Simulation summary

Q: What does r2SCAN+rVV10 give for SrThBr6 in Pmma?
A: The maximum phonon frequency is 188 cm⁻¹, the highest zone-center longitudinal optical phonon frequency is 188 cm⁻¹, the phonon band centre is 108 cm⁻¹, the T_D derived from the average phonon frequency is 206 K, the largest phonon band gap is 0 cm⁻¹ and the ZPVE is 20.0 meV per atom.

Q: What does HSE06 + SOC give for p-type conduction in PbZrO3 in Cm, No. 8?
A: The peak thermoelectric power factor per relaxation time at 300 K for a thermopower magnitude of 100 μV/K or more is 8.0 ×10¹⁰ W/(m K² s).

Q: What does r2SCAN + SOC give for PtS4F in P-1, No. 2?
A: The intrinsic conductivity per unit relaxation time (σ/τ) at T = 900 K is 8.5e-05 ×10¹⁸ per Ω m s.

Q: What does r2SCAN+rVV10 give for αII-VO(PO4)?
A: The first moment of the normalized vanadium partial phonon density of states is 381 cm⁻¹, the first moment of the normalized phosphorus partial phonon density of states is 633 cm⁻¹ and the first moment of the normalized oxygen partial phonon density of states is 511 cm⁻¹.